DFT results

When the (101) surface of RuNi2Al3 in P4/mmm (11.2 Å film) is calculated with BLYP, the D(E) averaged from about 0.2 eV below to about 0.2 eV above EF is 0.548 states/eV per atom.
When a neutral Nb vacancy (next to 1 C and 5 N) in Ti5Nb3C2N6 in Pm (32-atom cell) is calculated with r2SCAN, the average outward displacement of the defect's nearest neighbors is 0.049 Å and the maximum displacement of a host atom from its unrelaxed position is 0.115 Å.